r2SCAN gives MgZrSe2 [P63/mmc] (remark: doubtful) a reciprocal of the direction-averaged inverse hole effective mass of 0.384 mₑ.
PBEsol gives the Hf-Fe-Al compound HfFe2Al [P4/mmm, tetragonal] (P4/mmm site ordering, fraction of unlike pairs = 33%) (remark: doubtful) a near-E_F spin polarization of -27.56 %.
PET-OMat-S (machine-learned potential) gives Tl6WO12 [R-3] an atomic volume of 14.3 Å^3/atom.
r2SCAN gives Ti4N3SO [Cm, monoclinic] (+0.8% isotropic strain within the (001) plane) an atomic volume of 12.0 Å^3/atom.
MACE-MPA-0 (machine-learned potential) predicts that the Mn-Fe-Pt-Co compound MnFe5PtCo [Amm2, orthorhombic] has a K_0 of 178 GPa.
OFR2 predicts that C23H12F3NO6S4 [P-1, triclinic] (pressurized to 2 GPa) has an electron effective mass of 4.44 mₑ.
r²SCAN0 gives Cd3Ga3Si2SbO14 [P321, trigonal] a theoretical energy gap of 4.93 eV.
LAK predicts that In3Al4P4As3 [R3m, rhombohedral] has a theoretical minimum direct band gap of 1.673 eV.
PBEsol gives the barium lead manganese oxide Ba2PbMnO6 [P-3m1, trigonal] (parallel spins) a net magnetization of 0.30 μ_B/atom.
sX-LDA gives Cu2ZnGeSe4 [Fmm2, orthorhombic] a theoretical energy gap of 0.88 eV. As measured, Cu2ZnGeSe4 (tetragonal) has a band gap of 1.63 eV.
LDA (VWN) predicts that ordered In0.6Al0.4P [R3m, rhombohedral] has a reciprocal of the direction-averaged inverse hole effective mass of 0.213 mₑ.
r2SCAN gives M'-LuTaO4 [P2/c] (+1% biaxial strain in the (100) plane) a reciprocal of the direction-averaged inverse hole effective mass of 1.777 mₑ, a total energy per atom referenced to zero strain of 1.676 meV/atom and a mean in-plane stress (negative in compression) of 2.458 GPa.